Simulation summary

We ran HSE06 on W2MoS4Se2 (P-6m2) (remark: doubtful: it includes the strain energy of another functional's geometry) and found that its formation energy is -0.82 eV/atom. When C3H3BrN2S3 (P2_1/m) ((001)-plane biaxial strain: -1.5%) is calculated with HSE06+D3(BJ), the calculated minimum direct energy gap is 2.295 eV. When TaPd6Al (P4/mmm) is calculated with revTPSS, the average DOS within approximately ±0.2 eV of the Fermi level is 0.134 states/eV per atom. We ran HSE06 on CdSr2RhO5 (Immm) ((001)-plane biaxial strain: -1.5%) (remark: doubtful: the k-mesh, or the interpolation on it, may be too coarse) and found that its average DOS within approximately ±0.2 eV of the Fermi level is 0.085 states/eV per atom. We ran HSE06 on KBa2O6Cl (R-3m) and found that its volume is 14.0 Å3/atom. When NiGeF4 (C2/c) (at p = 3 GPa) is calculated with PBEsol (remark: doubtful), the hole effective mass (harmonic mean over directions) is 3.892 m_e. We ran LDA on GeSi5 (P3m1) (ε = +2.4% along [11-20], all other strain components zero) and found that its E(ε) − E(0) is 6.399 meV atom⁻¹ and its uniaxial stress (+ tensile, − compressive) is 4.025 GPa. We ran PBEsol+DMFT on PbCuAsS4 (C2) and found that its largest persistent d-electron local moment in the paramagnet is 0.044 μ_B, its maximum equal-time d-shell moment is 0.431 μ_B and its quasiparticle mass enhancement is 1.004.